Computed values

bare a-InGaZnO4, surface In atom (bonded to 3 O, and to N of the adsorbate; 1.0 Å below the adsorbate-free surface's top heavy atom) beside the adsorbed product of the step Hf(NMe2)3* → Hf(NMe2)2* + NMe2* (earlier: Hf(NMe2)4 dissociates at its bond to NMe2), adsorbed at an areal density of 0.86/nm²
functional: r2SCAN+rVV10
remark: one small patch, and a learned potential made the glass; the product may have lower forms
minimum In–O bond length: 2.01 Å
maximum In–O bond length: 2.08 Å
bond length between surface In and adsorbate N: 2.24 Å